Relaxed structures from a DFT study of As on Sc's site in ScAl7N8 (Cm)

They can include metastable forms and reference structures, such as a clean host or a free molecule. Learned potentials proposed many of the starting structures, and made any amorphous part.

A periodic cell (Al28AsN32Sc3, charge -2), relaxed in r2SCAN with forces of up to 0.21 eV/Å left:
64
Lattice="-5.0116 6.3218 5.4805 5.0116 6.3218 -5.4805 -5.0257 6.3218 -5.484" pbc="T T T"
Al 0.046 11.136 -8.26
N -0.641 9.518 -7.46
Al -2.516 9.478 -7.32
Al -2.447 12.644 -7.269
N -0.547 12.645 -7.238
Al -0.239 6.323 -5.471
N 1.802 6.323 -5.479
Al -5.015 9.407 -5.466
Sc -0.006 9.505 -5.517
N 2.048 9.483 -5.473
Al -5.014 15.882 -5.466
N -3.048 9.447 -5.447
Sc -5.049 12.645 -5.44
N -2.975 12.645 -5.446
N -3.047 15.842 -5.449
As -4.749 6.326 -4.961
Al 2.436 7.861 -4.557
Al -2.387 7.879 -4.499
N -5.736 7.966 -4.493
N -5.618 10.917 -4.529
Al -2.466 11.068 -4.511
N -0.587 11.14 -4.505
Al -2.466 14.222 -4.51
N -5.618 14.372 -4.528
N -5.734 17.326 -4.495
N -0.499 7.908 -4.421
Al -4.964 7.832 -2.78
Al -4.987 11.012 -2.772
Al -4.989 14.278 -2.771
N -3.038 4.712 -2.688
Al 0.049 4.735 -2.681
N 1.937 4.765 -2.682
N -3.036 7.935 -2.688
Al 0.05 7.909 -2.681
N 1.938 7.88 -2.682
N -3.106 11.012 -2.728
Al -0.009 11.137 -2.693
N -3.107 14.277 -2.728
N -0.78 12.644 -2.084
N -5.65 9.45 -1.979
N -5.496 12.644 -1.988
N -0.613 6.322 -1.906
Al -7.423 12.645 -1.853
Al -2.431 3.143 -1.804
N -0.521 3.138 -1.803
Al -2.498 6.323 -1.827
Al -7.526 9.49 -1.84
Al -2.428 9.503 -1.804
N -0.519 9.507 -1.803
Al -2.558 12.645 -1.822
N -3.023 6.323 0.036
Sc -5.016 9.462 -0.035
N -2.962 9.485 0.007
N -7.286 12.643 -0.029
Al -4.991 6.323 0.061
Al -2.575 11.107 0.923
Al -2.474 4.708 0.953
N -5.599 7.827 0.975
Al -2.474 7.938 0.954
Al -7.398 11.086 0.982
N -5.51 11.059 1.059
N -3.088 4.757 2.759
Al -5.022 7.83 2.788
N -3.089 7.888 2.759

A periodic cell (Al28AsN32Sc3, charge -4), relaxed in r2SCAN with forces of up to 0.10 eV/Å left:
64
Lattice="-5.0116 6.3218 5.4805 5.0116 6.3218 -5.4805 -5.0257 6.3218 -5.484" pbc="T T T"
Al 0.01 11.081 -8.303
N -0.615 9.466 -7.448
Al -2.482 9.505 -7.347
N -0.529 12.635 -7.281
Al -2.442 12.654 -7.292
Al -2.526 15.802 -7.328
Al -4.921 9.275 -5.467
Sc -0.101 9.489 -5.491
N 1.962 9.482 -5.501
N -2.901 9.595 -5.483
Sc -5.012 12.588 -5.463
N -2.936 12.679 -5.455
N -3.042 15.822 -5.462
Al -5.027 15.879 -5.443
As -4.469 6.78 -5.246
Al 2.363 7.856 -4.557
N -5.605 10.873 -4.561
N -5.603 14.291 -4.566
Al -2.506 7.885 -4.541
Al -2.411 11.128 -4.507
N -0.541 11.177 -4.5
Al -2.438 14.233 -4.512
N -0.557 7.869 -4.41
N -5.883 8.022 -4.424
N -5.787 17.136 -4.413
Al -4.966 7.849 -2.827
Al -4.994 10.987 -2.806
Al -4.985 14.261 -2.806
N -3.071 4.738 -2.723
Al 0.031 4.72 -2.678
N 1.913 4.782 -2.679
Al -0.004 7.898 -2.675
N 1.877 7.881 -2.666
N -3.116 11.008 -2.745
Al -0.004 11.134 -2.688
N -3.109 14.286 -2.745
N -3.032 7.952 -2.626
N -0.839 12.621 -2.143
N -5.663 9.453 -1.969
N -5.471 12.628 -2.037
N -0.636 6.303 -1.905
Al -7.396 12.64 -1.906
N -0.546 3.137 -1.795
Al -2.459 3.158 -1.809
Al -2.511 6.329 -1.83
Al -2.434 9.512 -1.798
N -0.527 9.51 -1.803
Al -2.592 12.64 -1.824
N -7.218 12.58 -0.109
Al -4.966 6.334 0.041
N -3.016 6.307 0.03
Sc -5.024 9.469 -0.026
N -2.989 9.477 -0.011
Al -5.268 12.619 0.01
N -3.244 12.622 -0.005
Al -2.468 4.67 0.923
Al -2.455 7.94 0.922
Al -7.453 11.091 0.938
Al -2.519 11.089 0.928
N -5.57 7.827 0.987
N -5.545 11.042 1.079
N -3.085 4.749 2.737
N -3.059 7.901 2.727
Al -5 7.815 2.854
